diamond (C), substitutional osmium, charge -1, spin 1/2, about C3v symmetry, nucleus: C with 3 C at 1.50 Å and 1 Os at 1.82 Å, 1.82 Å from the atom with the most spin / PBEsol on HSE06 geometries / isotropic ¹³C hyperfine coupling a 80.3 MHz / axial ¹³C hyperfine coupling b (A∥ = a + 2b) 18.4 MHz / net spin on the atom (in its Voronoi cell) 0.157 electrons
4H-SiC (P6$_3$mc, hexagonal), silicon on the carbon site adjacent to an oxygen-on-carbon substitution, 4H polytype, charge +1, spin 1/2, on the hexagonal site of C and the quasi-cubic site of C, about Cs symmetry, nucleus: C with 4 Si at 1.87 to 1.88 Å, 1.87 Å from the atom with the most spin / r²SCAN on HSE06 geometries (remark: this charge is never the stable one; in a test radical the isotropic part was over 25% off the all-electron value) / isotropic ¹³C hyperfine coupling a 13.0 MHz / axial ¹³C hyperfine coupling b (A∥ = a + 2b) 3.72 MHz